First-principles data

When a two-dimensional structure of SnSeTe (biaxially strained in plane by +3.6%) is calculated with MACE-MPA-0 (machine-learned potential), the minimum optical phonon frequency ω_min at the Γ point (imaginary modes negative) is 94.10 1/cm.
When ZrNbW2N4 [Pmm2] is calculated with PET-OMat-S (machine-learned potential), the minimum optical phonon frequency ω_min at the Γ point (imaginary modes negative) is 153.8 1/cm.
When ordered InP0.5Sb0.5 [P-4m2] is calculated with LDA, the minimum optical phonon frequency ω_min at the Γ point (imaginary modes negative) is 48.04 1/cm.
When LiAu2SbI6 [P4/m] is calculated with PBE, the minimum optical phonon frequency ω_min at the Γ point (imaginary modes negative) is -82.24 1/cm.
When Hf2ZrSe6 [P-31m] (at 3 GPa) is calculated with PET-MAD-S 1.6+D3(BJ) (machine-learned potential), the minimum optical phonon frequency ω_min at the Γ point (imaginary modes negative) is 59.91 1/cm.
We ran r2SCAN on argutite (germanium oxide) and found that its minimum optical phonon frequency ω_min at the Γ point (imaginary modes negative) is 167.3 1/cm.
When GaAlN2 [P3m1] (+2% biaxial strain in the (11-20) plane, other dimensions held) is calculated with SevenNet-0 (machine-learned potential), the minimum optical phonon frequency ω_min at the Γ point (imaginary modes negative) is 180.6 1/cm.
We ran MACE-MPA-0 (machine-learned potential) on Ba2LaNa3O6 [P4/mmm] and found that its minimum optical phonon frequency ω_min at the Γ point (imaginary modes negative) is -74.17 1/cm.